ordered Sn₀.₂₅Ge₀.₇₅ (Cm) by r²SCAN+rVV10 => average DOS within approximately ±0.4 eV of the Fermi level 0.059 states/eV per atom
WReSSe3 (Pmn21) by r²SCAN+rVV10 => average DOS within approximately ±0.4 eV of the Fermi level 0.360 states/eV per atom
PbSiSn₂ (I4̄2d) by DFT-LDA => average DOS within approximately ±0.4 eV of the Fermi level 0.134 states/eV per atom
AlIn₅N₃P₃ (P3m1) by HSE06 hybrid DFT => average DOS within approximately ±0.4 eV of the Fermi level 0.038 states/eV per atom
tetragonal Heusler FeRh₂Sn by r2SCAN meta-GGA => average DOS within approximately ±0.4 eV of the Fermi level 0.464 states/eV per atom, spin polarisation in the vicinity of the Fermi level -42.00 %, maximum atom-resolved spin moment 3.397 Bohr magnetons
Ni₂RhSc (P4/mmm) by HSE06 hybrid DFT (remark: doubtful: it relaxed to a cell whose proportions differ from the given one's by over 8%) => average DOS within approximately ±0.4 eV of the Fermi level 0.271 states/eV per atom, spin polarisation in the vicinity of the Fermi level -22.50 %, maximum atom-resolved spin moment 0.791 Bohr magnetons
HfN₂V (P6̄) by DFT (PBEsol) => average DOS within approximately ±0.4 eV of the Fermi level 0.628 states/eV per atom, GH 174.7 GPa, polycrystalline Young's modulus (Hill) 435.7 GPa, C11 508.8 GPa, C12 195.0 GPa, C13 108.4 GPa
Sc2ZrCo3 (P4/mmm) by HSE06 hybrid DFT => average DOS within approximately ±0.4 eV of the Fermi level 0.381 states/eV per atom, spin polarisation in the vicinity of the Fermi level 15.95 %, maximum atom-resolved spin moment 1.559 Bohr magnetons